Computed values

With DFT (r2SCAN), we obtain for ZrSiC2 (Cm) (remark: doubtful) an average electron effective mass of 1.72 m_e.

Calculations on an isolated sheet of Si with DFT-PBE yield a lowest zone-center optical phonon frequency (negative if imaginary) of -139.2 cm^-1.

Calculations on Fe2Co3Ni (Cm) with EAM (force field) yield a lowest zone-center optical phonon frequency (negative if imaginary) of 59.61 cm^-1.

Calculations on AgCuS (Cmcm) (-1.5% biaxial strain in the (001) plane) with PET-OMat-S (machine-learned potential) (remark: without LO-TO splitting) yield a highest optical phonon frequency at Γ of 301 cm^-1.

With DFT (LDA), we obtain for CeYCo4Si4 (C2/m) (-1% biaxial strain in the (001) plane) a longest Si–neighbour distance in the first coordination sphere of 2.461 Å and an ε_zz (z normal to the (001) plane) of 0.779 %.

With DFT-PBE, we obtain for Li2TaNbO6 (R3) (-1.2% biaxial strain in the (0001) plane) an ε_zz (z normal to the (0001) plane) of 0.362 %.

With DFT-PBE, we obtain for AgPb3 (Pm-3m) (on the lattice of AgSb3) a nearest-neighbor distance averaged over all atoms of 3.309 Å and an average nearest-neighbor distance at the 12-coordinate Pb site of 3.309 Å.

Calculations on ZrTiI8 (C2) (-0.5% biaxial strain in the (100) plane) with PBE+D3(BJ) yield a calculated min. direct gap of 1.058 eV.